Si₃GeO₈ in Immm, no. 71 / PBE+D3 (remark: doubtful: it includes the strain energy of another functional's geometry) / energy of mixing from SiO2 and GeO2 in the P42/mnm structure: 18.71 meV/atom